crystal, space group, theory, average nearest-neighbor distance around Hf (CN = 5) [Å]
ordered Hf0.5Zr0.5TaN, Imma, r2SCAN, 2.317